Computed values

1. tetragonal (P42/nmc) ZrO2 co-doped with 3.12 at.% Mg and 6.25 at.% Ta (cation basis), stress-free, one quasi-random Zr29Ta2MgO64 cell: DFT (LDA) (remark: the same calculation in r2SCAN+rVV10 missed its lab check) relative energy (polar Pca2_1 phase = 0) 13.3 meV per formula unit
2. monoclinic gallia, substitutional P impurity at the O site, on the O site with 3 Ga neighbours at a mean 1.87 Å, net spin 1 μB at charge +2 and 0 μB at charge +1, in a metastable form at charge +2: HISS (remark: one charge is never the lowest (negative U); the host also self-traps holes; such barriers missed their lab check, and real ones can be far lower) Marcus barrier for hole capture in charge state +1 0.02 eV
3. antipolar orthorhombic (Pbca) Hf0.25Zr0.75O2 with Ga on 12.5% of the cation sites and compensating vacancies on 3.12% of the O sites, stress-free, one quasi-random Zr21Hf7Ga4O62 cell: r2SCAN+rVV10 volume per cation 33.01 Å^3
4. the gas-phase ligand exchange Ni(acac)2 + Si2H6 → NiH(acac) + CH3C(O)CHC(CH3)OSiH2SiH3, acac: acetylacetonate: PBE0-D3(BJ)//ωB97X-D3(BJ) (remark: not checked against measurements; a ground state's spin is unsure) enthalpy change of the reaction at 298 K 140.6 kJ/mol
5. Li/Sc co-doped zinc-blende ZnO (8.33% Li and 8.33% Sc, as fractions of cation sites), stress-free, one quasi-random Zn40Li4Sc4O48 cell: DFT-r2SCAN (remark: the same calculation in HSE06 missed its lab check) calculated VBM–CBM gap (counting any defect levels) 1.5 eV
6. HfB2 [P6/mmm], Zn on B's site: DFT-r2SCAN (remark: not checked against measurements; may not be converged with the cell's size) solution energy of Zn relative to bulk Zn and bulk B 3.05 eV
7. α-cristobalite SiO2(101) slab bearing 4.9 single silanols (≡Si-OH) per square nanometer of surface, band of the bend of OH bonded to Si (mixed with the Si-O stretch of OH bonded to Si; one mode per cell) at the reacting site after the step O-HfCl3* + H2Se → O-HfCl2(SeH)* + HCl (earlier: HfCl4 binds at O-H and loses Cl as HCl), 1.6 nm² cell: DFT-PBEsol (remark: such values missed their lab check in r2SCAN+rVV10; the product may have lower forms) harm. freq. 996 cm^-1
8. monoclinic zirconium oxide [P21/c], substitutional Pd impurity at the Zr site, charge -1, spin 1/2, about C1 symmetry, nucleus: O with 1 Pd at 1.97 Å and 2 Zr at 2.06 to 2.09 Å, 1.97 Å from the atom with the most spin: r2SCAN on HSE06 geometries (remark: in a test radical the isotropic part was over 25% off the all-electron value) ¹⁷O isotropic hyperfine coupling constant -11.0 MHz, ¹⁷O anisotropic HFCC A_aniso (A∥ = A_iso + 2A_aniso) -3.30 MHz
9. cubic HfN (hafnium(III) nitride) [Fm-3m], free-standing (111) slab, 1.69 nm thick,, 13 atomic layers, both faces Hf-terminated: PBEsol on rescaled r2SCAN geometries (remark: functionals differ widely on its moments) g(EF), electronic density of states per atom at the Fermi level 0.505 states/(eV atom)
10. polar orthorhombic ZrO2 (space group Pca2_1) with 3.12% of the cations replaced by La and 1.56% of the anions replaced by H, stress-free, one quasi-random Zr31LaO63H cell: r2SCAN+rVV10 volume per cation 34.20 Å^3, mean polar shift of the anions from ideal fluorite positions 0.284 angstrom
11. Mn in place of Sc at the Σ11 (113)[1-10] symmetric tilt boundary of an L1_2 Al3Sc bicrystal, one solute atom per 1.11 nm²: DFT-PBEsol (remark: not checked against measurements) energy change on moving the solute from a substitutional site in bulk Al3Sc to the most stable segregation site -0.67 eV
12. monoclinic hafnium dioxide [P21/c], vacancy–Si complex (V(Hf)–Si(Hf)), charge -3, C1 symmetry, local vibrational mode: the highest of 3, mainly a stretch of O-Si: PBEsol at r2SCAN's lattice (remark: its lab check passed, but had no case like this) harm. freq. 1071 cm^-1
13. amorphous In-Ga oxide (In:Ga = 1:2), O atom (bonded to 1 In and 2 Ga; 2.51 Å from the defect) at an O vacancy (charge +2; the missing O was bonded to 1 In and 2 Ga; nearest metals Ga at 1.7 Å, Ga at 2.0 Å, In at 2.5 Å, Ga at 3.0 Å and Ga at 3.0 Å): DFT-r2SCAN (remark: not checked against measurements; a learned potential made the glass; without the cell's charged background, about 0.2 eV higher per unit of positive charge; with the core hole its sign may differ) initial-state ΔBE(O 1s) vs. the O mean in the defect-free film -0.03 eV, initial-state ΔBE(O 1s) vs. the same atom without the defect 0.45 eV
14. amorphous In-Ga-O (In:Ga = 3:1) containing one interstitial O2 molecule, at a site beside a void where it rests at charge 0 as a triplet O2 molecule, with O bonded to no metal, and O bonded to no metal, Fermi level at the conduction band minimum, against O2 gas: HISS (remark: a learned potential made the glass; not checked against measurements, and a related check on crystals missed; without dispersion; one site in one model) formation energy of the defect in the 0 charge state 1.51 eV, formation energy of the defect in the -1 charge state 0.57 eV, formation energy of the defect in the -2 charge state -0.03 eV
15. dissociation of adsorbed CH3CH2OH into adsorbed CH3CHOH and H on CH2CHCHCH2-precovered Ru(0001) (2.0 CH2CHCHCH2 per nm²), 1.02 nm² cell: r2SCAN+rVV10//rev-vdW-DF2 (remark: the same calculation in rev-vdW-DF2 missed its lab check on clean surfaces' barriers; it binds differently on the clean surface) change in transition-state energy from the clean surface, with both energies relative to the gas 0.35 eV
16. the aqueous cleavage of the Al-N bond of AlCl2(H2O)-NH2 (a cluster model of AlN) by acid hydrolysis with H3O⁺, 3 further explicit waters, etchant at 1 mol/L, hydrolysis: PBE0-D3(BJ)/SMD//B3LYP-D4 (remark: this method missed its lab check; includes the metal's uptake of water; the metal may hold too few waters) relative Gibbs energy of the pre-reactive complex (25 °C, separated reactants as zero) -11.2 kJ/mol, relative free energy of the transition state with respect to the separated reactants, Al-N scission and H transfer at 25 °C 46.3 kJ/mol, Gibbs free energy of the product complex relative to the separated reactants at 25 °C -20.4 kJ/mol